DFT results

compound	case	method	remark	result
the I2 stacking fault on (0001) in a random wurtzite Ga0.75Al0.25N alloy	without segregation	DFT-r2SCAN	this method missed its lab check	stacking fault energy (SFE) 70.1 mJ/m²
hydroxylated α-cristobalite SiO₂(101) with 4.9 single silanols per nm²	reaction O-GaMe2* + O3 → O-GaMe(CH2-OOOH)* (oxidant's insertion; following O-H* + GaMe3 → O-GaMe2* + CH4; the grafted Ga is bonded to one O and one OH of the surface), cell cross-section 1.63 nm² parallel to the surface	transition-state theory on rev-vdW-DF2//r2SCAN+rVV10	not checked against measurements; an electron probably moves on adsorption; one determinant describes ozone poorly; the surface has already gained unpaired spins	log₁₀ of the first-order rate constant for reaction from the adsorbed state, in s⁻¹, at 100 °C 3.1; log₁₀ of the first-order rate constant for reaction from the adsorbed state, in s⁻¹, at 200 °C 4.9; log₁₀ of the first-order rate constant for reaction from the adsorbed state, in s⁻¹, at 300 °C 6.1; log₁₀ of the first-order rate constant for reaction from the adsorbed state, in s⁻¹, at 400 °C 7.0
Sb on Sn's site beside a vacancy of S in free-standing monolayer 1T-SnS2	-	r2SCAN+rVV10	a lower bound, as the guest's own compounds aren't counted; not checked against measurements	defect formation energy in the neutral charge state, Sn-rich limit, elemental solid Sb reference 1.89 eV; defect formation energy in the neutral charge state, S-rich limit, elemental solid Sb reference 1.20 eV
third transition state in the aqueous cleavage of the Si-O bond of SiF3-OSiH3 (a cluster model of SiO2) by water (helped by H3PO4)	3 further explicit waters, etchant at 1 mol/L, associative path; at this point: H transfer	ωB97M-V/SMD//B3LYP-D4	-	Wiberg bond index (WBI) for the Si-O bond to the departing group 0.46; intrinsic atomic orbital (IAO) charge on the Si center 2.02 e; leaving O atom charge (IAO) -0.92 e
SiCl₂I₂ adsorbed on the Co/Si-terminated CoSi(100) surface	-	rev-vdW-DF2	an adsorbed state has a lower form, perhaps behind a barrier	d(I_ads–Co_surf), shortest 2.57 Å; longest intra-adsorbate Cl-Si bond length 2.06 Å; length of the Si–I bond in the adsorbed state 2.52 Å
wurtzite GaN with Mg on 25% of the cation sites and Si on 25% of the cation sites	stress-free, one quasi-random Ga24Mg12Si12N48 cell	DFT-HSE06	this method missed its lab check	calculated bandgap (counting any defect levels) 3.23 eV
amorphous multicomponent oxide with In, Ga and Zn cations in a mole ratio of 5:1:3	metal with a share of the trapped electrons at an O vacancy holding one H (charge -1; with two electrons trapped on metals)	HSE06 ΔSCF on r2SCAN geometries	not checked against measurements; a learned potential made the glass; without the cell's charged background, about 0.2 eV higher per unit of positive charge; most sites may ionize in a larger cell; most sites are probably less stable than at charge +1	In 3d core-level shift (CLS) averaged over 10 In sites and referenced to the mean In binding energy in the defect-free film -0.45 eV; In 3d BE shift vs. the defect-free film's In mean (lowest of 10 In sites) -0.72 eV; Eb(In 3d, highest of 10 In sites) − Eb(In 3d, defect-free film mean) -0.13 eV; mean shift in In 3d core-electron binding energy (ΔCEBE) across the 3 sites whose first coordination shell is 4 O, measured from the In average in the defect-free film -0.47 eV; mean shift in In 3d core-electron binding energy (ΔCEBE) across the 4 sites whose first coordination shell is 5 O, measured from the In average in the defect-free film -0.49 eV
the gas-phase dissociative electron attachment e⁻ + MoCl4(NCMe)2 → MoCl4(NCMe)⁻ + MeCN	NCMe: acetonitrile	PBE0-D3(BJ)//ωB97X-D3(BJ)	not checked against measurements	thermodynamic threshold (T = 0 K) -1.81 eV